Calculated properties

We ran GGA-PBE on TiTaSiGe [Pmmm] and found that its volume is 16 Å³ per atom.